Simulation summary

Q: What does r2SCAN give for Sr4CaSi3 (space group I4/mcm)?
A: The interband ε2 (0.5 eV) is 3.1, the interband ε2 (0.75 eV) is 6.9, the interband ε2 (1 eV) is 7.7, the interband ε2 (1.25 eV) is 7.6, the interband ε2 (1.5 eV) is 10 and the interband ε2 (2 eV) is 13.

Q: What does r2SCAN give for Zr3Pd2Zn9 (space group Immm)?
A: The interband ε2 (0.5 eV) is 82, the interband ε2 (0.75 eV) is 62, the interband ε2 (1 eV) is 51, the interband ε2 (1.25 eV) is 39, the interband ε2 (1.5 eV) is 26 and the interband ε2 (2 eV) is 17.